Calculations on tetragonal Pt2CuZn in P4/mmm, No. 123 (element: Zn) with PBEsol, harmonic yield a root-mean-square displacement of Zn along one axis at 298 K by PBEsol of 0.081 Å.
With r2SCAN meta-GGA, we obtain for tetragonal K4BaP2S in I4/mcm, No. 140 a volume of 30.2 Å³ per atom.
Calculations on tetragonal Sr5Ge3 in I4/mcm, No. 140 with r2SCAN meta-GGA yield a spin polarisation of the current, negative for the minority spin of 0.0 %, a lowest plasma frequency of any direction of 0.60 eV, a highest plasma frequency of any direction of 1.32 eV, a resistivity times mean free path of 102.0 10⁻¹⁶ Ω m², a resistivity times mean free path, along the best axis of 72.9 10⁻¹⁶ Ω m² and a resistivity times mean free path, along the worst axis of 504.3 10⁻¹⁶ Ω m².
Calculations on tetragonal MgMoSi2 in P4/mmm, No. 123 with r²SCAN+rVV10 yield a density of 4.74 g/cm³, a cohesive energy of 4.62 eV/atom and a states at Fermi level of 0.253 per eV per atom.
Calculations on orthorhombic LiCuZrS3 in Cmc21, No. 36 with r2SCAN meta-GGA yield a static permittivity of 63.3.
Calculations on CsCl-type ruthenium monosilicide with r2SCAN meta-GGA yield a plasmonic quality −ε1/ε2 at 633 nm of 0.00, a reflectance at 633 nm of 38 %, a transmittance of daylight through a film 10 nm thick of 36 %, a contrast of the reflectance between polarisations at 633 nm of 0 points, a mean ε2 of the transitions between bands from 800 to 2500 nm of 9.0 and a mean absorption of a small sphere in water from 700 to 1350 nm of 10.3 μm² per μm³.
Calculations on orthorhombic Rb2PbO3 in Cmc21, No. 36 with the Bethe-Salpeter equation (on r²SCAN's bands) yield a binding energy of the lowest singlet exciton by the Bethe-Salpeter equation of 0.823 eV, a height of the first bright exciton above the lowest singlet of 0.000 meV, a total oscillator strength of the first bright exciton of 0.41 per nm³, a best-polarised oscillator strength of the first bright exciton of 1.2 per nm³ and a height of the lowest singlet exciton above the lowest triplet of 318.2 meV.
With HSE06 hybrid DFT, we obtain for orthorhombic KCuTiS3 in Pnma, No. 62 a calculated least direct gap of 1.01 eV.
With r2SCAN meta-GGA, we obtain for trigonal Li3Mg2Pd3Ge3 in P3m1, No. 156 an energy of formation of -0.53 eV per atom.
Calculations on rhombohedral In2Sb2Te3Se2 in R-3m, No. 166 with HSE06 hybrid DFT yield a calculated least direct gap of 0.42 eV.
Calculations on tetragonal CdZnGeS4 in I-4, No. 82 with strained cells' stresses (r²SCAN) yield a longitudinal modulus, as AMSET was given it of 75 GPa.
Calculations on monoclinic Pb2HgS2I2 in C2/m, No. 12 with r²SCAN+rVV10 yield a lowest optical vibration of 31 cm⁻¹ and a highest vibration at Γ, with the longitudinal shift of 381 cm⁻¹.